DFT results

Task: estimate the DFT (PBEsol) result for Cr1 N4 Nb1 Ti2 (P2/m).
Answer: net magnetic moment μ 0.2 Bohr magnetons per atom

Q: What does DFT-LDA give for La3 P2 Pt3(110) (Cmcm) (t_film = 7.8 Å) (remark: doubtful: it includes the strain energy of another functional's geometry)?
A: The surface energy is 1.5 J/m2.

Q: What does HISS give for Pb substituting for In (Pb_In) (10-fold site) in Ag4 In5 (C2/m) (1 out of 15)?
A: The DOS within ~0.4 eV of EF is 0.267 states/eV per atom.

Task: estimate the HSE06 hybrid DFT result for Al4 Mn1 Pd3(110) (P4/mmm) (t_film = 10.5 Å).
Answer: calculated electronic band gap 0.0 eV

Q: What does r2SCAN meta-GGA give for a neutral Ni vacancy defect (Vac_Ni) (site 1 of 4) in Ni8 Sc3 Sn1 (Cm) (36 atoms per supercell)?
A: The average outward displacement of the defect's nearest neighbors is -0.036 Å and the largest host-atom relaxation distance is 0.045 Å.

Q: What does DFT (PBEsol) give for Ga2 Mo1 Nb2(100) (P4/mbm) (t_film = 13.5 Å)?
A: The E_vac − EF is 4.3 eV.

Task: estimate the DFT (PBEsol) result for Ge4 Ni3 Pd1 Pt4 (I-42m).
Answer: DOS within ~0.4 eV of EF 0.237 states/eV per atom and enthalpy of mixing ΔH_mix from the P4/nmm end members PtNiGe and PtPdGe 11.21 meV atom⁻¹

Task: estimate the DFT (PBEsol) result for Al2 Sc3 Zn1(110) (P4/mmm) (t_film = 9.3 Å).
Answer: DOS within ~0.2 eV of EF 0.712 states/eV per atom

Task: estimate the HISS result for K1 O3 Ta1(11-20) (R-3) (t_film = 8.1 Å) (remark: doubtful: it includes the strain energy of another functional's geometry).
Answer: surface energy 0.6 J/m2

Task: estimate the PBEsol+DMFT result for Ir3 V1 (P63/mmc).
Answer: calculated electronic band gap 0.0 eV

Q: What does DFT (PBEsol) give for Ni substituting for Pt (Ni_Pt) (next to 2 Cu and 10 Pt) in Cu1 Pt8 (I4/mmm) (x_Ni = 4.17%)?
A: The DOS within ~0.4 eV of EF is 1.339 states/eV per atom, the DOS spin polarization near EF is -3.62 % and the maximum spin magnetic moment on a single atom is 0.514 μB.

Q: What does DFT (PBEsol) give for Au1 Hf2 Rh2(101) (P4/mbm) (t_film = 10.3 Å)?
A: The calculated electronic band gap is 0.0 eV.

Q: What does PBEsol+DMFT give for the (101) surface of CoPt (I41/amd) (10.0 Å film)?
A: The largest screened d-shell local moment in the paramagnetic phase is 1.719 μB, the max. d-shell μ_inst is 1.961 μB and the mass enhancement m*/m is 3.574.

Q: What does vdW-DF2 give for La2 Si2 Ti1 Zr1 (P-4m2)?
A: The DOS within ~0.4 eV of EF is 1.246 states/eV per atom.

Q: What does r2SCAN meta-GGA give for a neutral In vacancy defect (Vac_In) in In1 Sc1 Y1 Zn1 (F-43m) (32-atom host supercell, chemical potentials taken from the elemental phases)?
A: The formation enthalpy is 1.9 eV.

Q: What does HSE06 hybrid DFT give for the neutral Ba self-interstitial (Ba_i) in Ba2 S1 (P4/nmm) (24-atom cell, S-rich growth conditions) (remark: doubtful: it includes the strain energy of another functional's geometry)?
A: The formation enthalpy is 4.5 eV.

Q: What does HSE06 hybrid DFT give for Cs1 H1(10-10) (P63/mmc) (t_film = 11.2 Å)?
A: The calculated minimum vertical band gap is 2.337 eV.
When Cs1 H1 (Fm-3m) is measured, the band gap is 4.4 eV (at zero pressure).

Q: What does DFT (PBEsol) give for Al1 K1 O6 Ti2 (C2/c) (remark: without LO-TO splitting)?
A: The highest-frequency Γ mode without LO–TO splitting is 933 cm-1.

Task: estimate the DFT (PBEsol) result for a neutral La vacancy defect (Vac_La) in Ag4 Ga3 In1 La2 (P-4m2) (30 atoms per supercell).
Answer: DOS within ~0.4 eV of EF 0.572 states/eV per atom

Task: estimate the DFT (PBEsol) result for MgZrF6 (Fm-3m).
Answer: calculated widest band gap in the vicinity of the Fermi level 6.939 eV and calculated energy of the lowest unoccupied state relative to the highest occupied state 6.939 eV

Task: estimate the SevenNet-0 (machine-learned potential) result for Ag2 Cu3 Hg2 Pt1 (Pmmm) (remark: doubtful: the cell and its end members may not have kept one structure).
Answer: enthalpy of mixing ΔH_mix from the Pmmm end members PtHg4Cu3 and PtAg4Cu3 -24.44 meV atom⁻¹

Q: What does HSE06 hybrid DFT give for Cl substituting for P (Cl_P) in skutterudite YRu4P12 (1 out of 24) (remark: doubtful: it includes the strain energy of another functional's geometry)?
A: The substitution energy E_sub is 0.7 eV.

Task: estimate the DFT-LDA result for Al4 Ge1 Pt1(101) (P4/mmm) (t_film = 13.8 Å) (remark: doubtful: it includes the strain energy of another functional's geometry).
Answer: surface energy 1.0 J/m2

Q: What does r2SCAN meta-GGA give for Rh5 W1(10-10) (P-62m) (t_film = 8.1 Å)?
A: The E_vac − EF is 4.5 eV.

Q: What does r2SCAN meta-GGA give for Zn substituting for In (Zn_In) (next to 1 As and 3 Sb) in Al1 As1 In1 Sb1 (R3m) (1 out of 8) (remark: doubtful: the moment doesn't fit the electron count, so bands are partly filled on this k-mesh)?
A: The calculated energy of the lowest unoccupied state relative to the highest occupied state is 0.000 eV.

Task: estimate the DFT (PBEsol) result for Mo5 Ta4 (I4/mmm).
Answer: lowest zone-center optical phonon frequency (negative if imaginary) 114.7 cm-1

Q: What does r2SCAN meta-GGA give for Br6 Rb2 Re1(111) (Fm-3m) (t_film = 12.1 Å) (remark: not the ground state)?
A: The net magnetic moment μ is 0.3 Bohr magnetons per atom.

Task: estimate the DFT (PBEsol) result for Ba1 Ca2 In2 Mg2 (R-3m).
Answer: DOS within ~0.4 eV of EF 0.680 states/eV per atom

Q: What does HSE06 hybrid DFT give for Al1 Ca1 F6 In1 (P312)?
A: The calculated widest band gap in the vicinity of the Fermi level is 5.246 eV and the calculated energy of the lowest unoccupied state relative to the highest occupied state is 5.246 eV.

Q: What does r2SCAN meta-GGA give for a neutral In vacancy defect (Vac_In) in Ba1 Ga3 In4 (P4/mmm) (32-atom host supercell, chemical potentials taken from the elemental phases) (remark: doubtful)?
A: The formation enthalpy is 0.6 eV.

Task: estimate the v2-sregTM result for a neutral S vacancy defect (Vac_S) (next to 3 Pt) in Ir1 Pt2 S6 (C2/m) (27 atoms per supercell).
Answer: DOS within ~0.4 eV of EF 0.408 states/eV per atom

Task: estimate the DFT (PBEsol) result for Au1 Rb1 Te3 U1(110) (Cmcm) (t_film = 8.3 Å).
Answer: surface energy 0.4 J/m2